Computed values

MACE-MPA-0 (machine-learned potential) gives FeHfB4 (Cmmm) (remark: without LO-TO splitting) a highest zone-center phonon of 1000 cm-1.
HISS gives Zn3CdSe3Te(11-20) (P3m1) (6.2 Å thick layer) (remark: doubtful: it includes the strain energy of another functional's geometry) a surface energy of 0.26 J/m2.
r²SCAN gives SnPtSc (P-62m) a reflectance at 589 nm of 49.93 %, a refractive index at 589 nm of 4.316, an extinction coefficient at 589 nm of 2.495, a refractive index at 193 nm of 1.599 and an extinction coefficient at 193 nm of 2.280.
r²SCAN predicts that the (110) surface of Y2Pd2Cu3 (C2/m) (7.7 Å film) has a mean distance to the nearest neighbour of 2.560 Å, a distance between the film's outermost nuclei of 6.290 Å and a shortest distance between two atoms of 2.415 Å.
r²SCAN predicts that Sn2In3AlMn6Zr (P-6m2) has a density of 7.032 g/cm³, a mean distance to the nearest neighbour of 2.770 Å, a lattice constant a of 5.555 Å, a lattice constant c of 9.099 Å, a mean distance from Sn to its 6 nearest neighbours of 2.882 Å and a mean distance from In to its 6 nearest neighbours of 2.842 Å.
SOGGA predicts that vanadium dioxide(100) (I4/m) (5.0 Å thick layer) has a density of states within about 0.2 eV of the Fermi level of 0.537 states/eV per atom, a spin polarisation near the Fermi level of 98.33 % and a largest spin moment on one atom of 1.388 μB.
HSE predicts that the point defect Pb_Sn (site 3 of 3) in Sn4Pd (C2/m) (sublattice concentration 1/24) has a substitution energy of 0.09 eV.
LDA gives V2CS (R-3m) (remark: doubtful: it includes the strain energy of another functional's geometry) a formation energy of -0.90 eV/atom.
r²SCAN gives AgW7(010) (Cmmm) (4.4 Å thick layer) a mean distance to the nearest neighbour of 2.614 Å, a distance between the film's outermost nuclei of 2.487 Å and a shortest distance between two atoms of 2.449 Å.
PET-OMat-S (machine-learned potential) gives CuAg(001) (P21/m) (12.0 Å thick layer) a surface energy of 1.05 J/m2.
r²SCAN predicts that the (110) surface of FeNiCu2 (P4mm) (3.5 Å film) has a mean distance to the nearest neighbour of 2.394 Å, a distance between the film's outermost nuclei of 1.750 Å and a shortest distance between two atoms of 2.347 Å.
r2SCAN+rVV10 predicts that Cu substituting for Ru in CsCl-type RuSi (Pm-3m) (1 in 16) has a density of states within about 0.4 eV of the Fermi level of 0.203 states/eV per atom.
GGA-PBEsol gives Li9Sb2As (Immm) (remark: doubtful) a static dielectric constant of 21.2.
r²SCAN gives a neutral Pt-on-Se antisite in La2PtSe (P63/mmc) (32-atom cell, from the pure elements) a formation energy of 2.40 eV.
HSE gives the point defect V_Ge^0 in RuZr2Ge2 (P4/mbm) (30-atom supercell, referenced to the pure elements) (remark: doubtful: it includes the strain energy of another functional's geometry) a formation energy of 3.79 eV.
r²SCAN predicts that the point defect Cl_Se (site 2 of 2) in ZnMgSe2 (Pmc21) (sublattice concentration 1/16) has a lattice constant a of 4.148 Å, a lattice constant b of 7.138 Å, a lattice constant c of 6.740 Å, a mean distance from the doped site to its 4 nearest neighbours of 2.726 Å and a change in volume per atom of 1.731 %.
r2SCAN+rVV10 predicts that a two-dimensional crystal of ReOF2 (C2/m) (1-layer) has a density of states within about 0.2 eV of the Fermi level of 0.178 states/eV per atom.
N12 gives the point defect Zn_i^0 in zinc metastannate (R32) (calculated in a cell of 40 atoms) a calculated widest gap near the Fermi level of 1.358 eV and a calculated gap between filled and empty levels of 0.000 eV. In the lab, ZnSnO3 (phase not stated) shows a band gap of 3.5 eV (1e+20 carriers per cm³).
MACE-MPA-0 (machine-learned potential) gives Co3AgCu2 (Pm) a bulk modulus of 131 GPa.
HSEsol predicts that InNiCoHf (F-43m) has a density of states within about 0.2 eV of the Fermi level of 0.121 states/eV per atom, a spin polarisation near the Fermi level of 99.33 % and a largest spin moment on one atom of 1.727 μB.
optB88-vdW predicts that the point defect In_Sc (5-fold site) in Sc5Te3 (P-31m) (sublattice concentration 1/30) has a density of states within about 0.4 eV of the Fermi level of 0.874 states/eV per atom.
r²SCAN predicts that Zn2CaSr3(110) (P4mm) (5.4 Å thick layer) has a mean distance to the nearest neighbour of 3.118 Å, a distance between the film's outermost nuclei of 2.991 Å and a shortest distance between two atoms of 2.972 Å.
r²SCAN predicts that the point defect Bi_Te in manganese telluride (I-4m2) (sublattice concentration 1/16) (remark: doubtful) has a net spin moment of the cell of 1 μB.
r2SCAN+SOC gives AlPt13Pd2 (P4/mmm) (far pair) (remark: doubtful: it includes the strain energy of another functional's geometry) an interaction energy of the pair (negative for attraction) of 0.076 eV.
HSE predicts that the point defect Hf_i^0 in ZnHf2C (P21/m) (32-atom supercell, referenced to the pure elements) (remark: doubtful: it includes the strain energy of another functional's geometry) has a formation energy of 2.91 eV.
HSE03 gives Zn4HgTe5(100) (Imm2) (4.3 Å thick layer) (remark: doubtful: it includes the strain energy of another functional's geometry) a surface energy of 0.18 J/m2.
WC predicts that the (100) surface of TiAgAl2 (I-4m2) (3.9 Å film) has a work function of 3.88 eV.
BLYP gives ZnCPN (Fdd2) (remark: doubtful: it includes the strain energy of another functional's geometry) an energy of mixing from ZnCN2 and ZnCP2 in the I-42d structure of 34.16 meV/atom.
GGA-PBEsol gives the point defect Fe_Ni in NiMgSi (Pnma) (sublattice concentration 1/8) a density of states within about 0.4 eV of the Fermi level of 0.373 states/eV per atom.
r2SCAN+rVV10+SOC predicts that Mo2Ti(10-10) (P-3m1) (7.6 Å thick layer) has a work function of 4.07 eV.
LDA gives Cs2ZnCl3F2 (Amm2) (remark: doubtful: it relaxed to a cell whose proportions differ from the given one's by over 8%) a calculated band gap of 0.00 eV.
r2SCAN+SOC predicts that AgMgCa4 (P4/mmm) has a density of states within about 0.4 eV of the Fermi level of 0.844 states/eV per atom.